Q: What does r2SCAN meta-GGA give for a Ga atom (neighbours O at 1.82, 1.84, 1.86 and 1.86 Å; nearest metal In at 2.95 Å; 3.3 Å from the defect) at an O vacancy holding one H (charge 0; as H on metal; the missing O was bonded to 2 In and 1 Ga; nearest metals Ga at 1.6 Å, In at 2.3 Å, In at 3.2 Å, Ga at 3.3 Å and In at 3.6 Å) in amorphous InGaZnO4 of low density (4.75 g/cm³) (remark: not checked against measurements; a learned potential made the glass; this method's Ga and In couplings were 30 to 70% too small in two measured radicals; the isotropic part lacks core polarization; this form is never the stable one in HSE06)?
A: The isotropic average Tr(A)/3 of the ⁶⁹Ga hyperfine tensor is 82.5 MHz, the ⁶⁹Ga principal hyperfine coupling (smallest in magnitude) is 77.3 MHz, the intermediate-magnitude principal value of the ⁶⁹Ga hyperfine tensor is 77.8 MHz and the ⁶⁹Ga HFC tensor principal value of greatest magnitude is 92.4 MHz.